Calculated properties

PBEsol run on lithium alanate (LiAlH4) [P-43m, No. 215], (110)-oriented surface, 14.2-Å-thick slab finished: surface energy = 0.23 J/m²
rSCAN run on ferroelectric orthorhombic hafnium(IV) oxide, (100)-oriented surface, 10.4-Å-thick slab (remark: doubtful: it includes the strain energy of another functional's geometry) finished: surface energy = 1.59 J/m²
EAM (force field) run on CoFe [Cmmm, No. 65], (010)-oriented surface, 6.0-Å-thick slab finished: surface energy = 1.78 J/m²
PBE run on In4AlP2As3 [C2], (100) surface, 14.0 Å film (remark: doubtful: it includes the strain energy of another functional's geometry) finished: surface energy = 0.73 J/m²